{"compound": "Rb2BaCd2O4", "space_group": "#12", "method": "PBEsol", "remark": "doubtful", "directional harmonic mean hole mass ⟨1/m_h*⟩⁻¹ [m0]": 2.033}
{"compound": "CuAlSTe", "space_group": "#24", "method": "LDA", "directional harmonic mean hole mass ⟨1/m_h*⟩⁻¹ [m0]": 0.312}
{"compound": "RbCsZn2AsP", "space_group": "#12", "method": "r2SCAN", "directional harmonic mean hole mass ⟨1/m_h*⟩⁻¹ [m0]": 0.180, "highest zone-center phonon frequency of the computed cell [cm^-1]": 319.4, "formation energy referenced to the P-3m1 phases of RbCsZn2P2 and RbCsZn2As2 [meV atom⁻¹]": 1.810}
{"compound": "K2InH5", "space_group": "#123", "method": "N12", "directional harmonic mean hole mass ⟨1/m_h*⟩⁻¹ [m0]": 0.774, "shear modulus (VRH average) [GPa]": 10.46, "polycrystalline Young's modulus (Hill) [GPa]": 26.03, "elastic modulus C11 [GPa]": 33.31, "elastic modulus C12 [GPa]": 1.59}